MACE-MPA-0 (machine-learned potential) run on Ba3Au2Zn2P4 (space group P-3m1) finished: bulk modulus B = 60 GPa
DFT-r2SCAN run on tetragonal WTa₅Ag₂ (space group P4̄m2) finished: bulk modulus B = 204 GPa
SevenNet-0 (machine-learned potential) run on hexagonal Ti₄HfSiN₂ (space group P6̄m2) finished: bulk modulus B = 139 GPa
DFT-PBEsol run on triclinic PbBiAsO₅ (space group P1̄) finished: bulk modulus B = 31 GPa